Calculated properties

| Compound | Space group | Case | Functional | Remark | Result | expt. |
|---|---|---|---|---|---|---|
| ordered Pb2SnS1.5Te1.5 | P3m1 | Ga_Sn (next to 3 S and 3 Te), 1-in-6 replacement | PBEsol | doubtful: the moment doesn't fit the electron count, so bands are partly filled on this k-mesh | net spin moment of the cell 0.656 μB; largest spin moment on one atom 0.045 μB | - |
| Co3Pd2CuSe8 | R3m | Pt_Pd (4-fold site), 1-in-4 replacement | SOGGA | - | density of states within about 0.4 eV of the Fermi level 0.506 states/eV per atom | - |
| Sc4In2AlN7 | Imm2 | - | r2SCAN | - | lattice constant a 3.176 Å; lattice constant b 4.522 Å; lattice constant c 22.11 Å | - |
| SrNi4Ga2 | I4/mcm | - | PBEsol+DMFT | - | largest lasting moment of a d shell in the paramagnet 0.089 μB; largest instantaneous moment of a d shell 0.979 μB; mass enhancement of the quasiparticles 1.375 | - |
| Ir2RhNiAl4 | P4mm | neutral V_Al (next to 6 Al, 4 Ir and 4 Ni), 32-atom cell, chemical potentials of the pure elements | LDA | doubtful: it includes the strain energy of another functional's geometry | formation energy 2.61 eV | - |
| Sr5Au2O8 | I4/mmm | - | SevenNet-l3i5+D3(BJ) (machine-learned potential) | - | formation energy -2.07 eV/atom | - |
| Ta5WAl2C4 | P-3m1 | neutral Ta-on-Al antisite, 48-atom cell, from the pure elements | HSE06 | doubtful: it includes the strain energy of another functional's geometry | formation energy 0.77 eV | - |
| Cu2CdSiS2Se2 | Fmm2 | Cl substituting for Se, 1 in 8 | r2SCAN | - | calculated widest gap near the Fermi level 0.893 eV; calculated gap between filled and empty levels 0.000 eV | - |
| 2H-YCuO2 | P63/mmc | Bi_Cu, 1-in-8 replacement | HSE06 | doubtful: the run may have ended in a false, metastable or unconverged electronic or spin state | calculated widest gap near the Fermi level 1.573 eV; calculated gap between filled and empty levels 0.000 eV; net spin moment of the cell 0.500 μB; largest spin moment on one atom 0.161 μB | undoped YCuO2 (phase not stated): optical gap = 3.5 eV |
| VW5N6 | P-6m2 | neutral Vac_W (site 3 of 3), simulation box of 48 atoms | HSE06 | - | density of states within about 0.4 eV of the Fermi level 0.309 states/eV per atom | - |
| TiS3 | P21/m | Fe_Ti, 1-in-8 replacement | rVV10 | - | substitution energy 4.07 eV | - |
| Cs5HF4 | I4/m | (110)-oriented surface, film thickness 6.7 Å | PET-MAD-S 1.6 (machine-learned potential) | - | surface energy 0.25 J/m2 | - |
| TiMo2 | P-3m1 | (11-20)-oriented surface, film thickness 8.8 Å | PET-MAD-S 1.6 (machine-learned potential) | - | surface energy 2.79 J/m2 | - |
| NiPtO4 | P2/m | - | HSE12 | doubtful: it includes the strain energy of another functional's geometry | energy of mixing from NiO2 and PtO2 in the P-3m1 structure 36.20 meV/atom | - |
| ZrTi2Sn2S10 | P3m1 | neutral Li interstitial, 45-atom cell | r2SCAN+rVV10 | - | calculated gap between filled and empty levels 0.000 eV | - |
| Tl2PtCl5Br | I4mm | neutral V_Br, simulation box of 36 atoms | GAM | - | calculated widest gap near the Fermi level 0.850 eV; calculated gap between filled and empty levels 0.850 eV | - |